Formula; System; Theory; Remark; Result
hydroxylated rutile SnO2(110), with 4.7 terminal OH and 4.7 bridging OH per nm²; ordered monolayer of the silanetriol C8H20O3Si (O-H* + R-Si(OH)3 → O-Si(OH)2R* + H2O, R = octyl), 4.66 molecules/nm², 2 per cell; r2SCAN+rVV10 on rev-vdW-DF2 geometries; "this kind of calculation missed its lab check; sensitive to the slab's thickness; such changes were mostly too negative; the silanes aren't cross-linked"; work function change upon coating (vacuum level shift, no band bending) 0.01 eV
H-decorated O vacancy close to the interface of GeO2 on Ge(001); within non-crystalline GeO2, 0.4 Å from interface no. 1; hybrid DFT (HSE06); "one site in one model; the passivant doesn't stay bonded at the defect; this method missed its lab check"; thermodynamic transition level ε(+1/-1) relative to the Ge valence band maximum 0.33 eV
4H-SiC; complex of a vacant Si site and As at the Si position, h and k Si sites, moment 3 μB for q = 0 and 2 μB for q = -1, metastable structure for q = -1; hybrid DFT (HSE06); "the same atoms are lower as another defect; the spin is unsure; such values missed their lab check"; "lattice relaxation energy in charge state 0, starting from the relaxed structure of charge state -1 0.32 eV; S (q = 0, from the q = -1 geometry) 5.0; effective phonon energy ħΩ in charge state 0, along the 0/-1 configuration coordinate 53 meV; lattice relaxation energy in charge state -1, starting from the relaxed structure of charge state 0 0.27 eV; S (q = -1, from the q = 0 geometry) 4.3; effective phonon energy ħΩ in charge state -1, along the 0/-1 configuration coordinate 52 meV"
isolated Zr adatom at the A-type step (square microfacet) of Re(0001); -; transition-state theory on r2SCAN+rVV10; "this method missed its lab check on barriers; only a scale, as the barrier is under 3 kT"; step-edge diffusion hop rate per path along the lower side of the step at 400 °C 1.9e+11 s⁻¹
layered hexagonal phase of ZnO containing sodium at 8.33% and aluminum at 8.33% of the cation sites, constrained to stay flat; fully relaxed, single Zn40Na4Al4O48 SQS; r2SCAN+rVV10; not checked against measurements; energy relative to the wurtzite phase 63.0 meV per formula unit
aqueous Sc-N scission with the HF/H3O⁺ pair as the etchant (ScF2(H2O)-NHSc(OH)2(H2O) cluster for ScN); pathway with the new ligand coordinating to the metal first, 3 additional explicit waters, preformed etchant complex at 1 mol/L; ωB97M-V/SMD//B3LYP-D4; "this method missed its lab check; the change with temperature is unreliable; the metal has fewer neighbors than in many solids, so may react far more easily than its film; the metal may hold too few waters; ωB97M-V's barriers on metals are below measured ones; forms with a further bridge, which can be much lower, were left out"; "free energy of activation ΔG_act (80 °C, max. rise from reactants or any prior minimum) 59.7 kJ mol⁻¹; decadic logarithm of the Eyring–Polanyi rate per bond in s⁻¹ at 80 °C with the pre-formed etchant complex at 1 mol dm⁻³ 4.0"
amorphous phase of In-Ga-Zn-O with 1:1:4 cation stoichiometry; "O atom (bonded to 2 In and 2 Zn; 2.75 Å from the defect) at an O vacancy (charge 0; the missing O was bonded to 1 In and 2 Zn; nearest metals Zn at 1.6 Å, Zn at 1.7 Å, In at 1.8 Å, Zn at 2.8 Å and In at 3.0 Å)"; DFT (r2SCAN); "not checked against measurements; a learned potential made the glass; with the core hole its sign may differ"; "initial-state O 1s binding energy relative to the average for oxygen in the defect-free film 0.08 eV; change in the atom's initial-state O 1s binding energy on introducing the defect -0.01 eV"
the second transition state in the aqueous cleavage of the In-N bond of In(NH2)2(NH3)-NHIn(NH2)2(NH3) (a cluster model of InN) by F⁻; "3 further explicit waters, etchant at 1 mol/L, a path on which the metal first binds the new group; at this point: In-N breaks"; B3LYP-D4/C-PCM; -; "r(In–N_leaving) 2.952 Å; imaginary frequency magnitude 132 1/cm"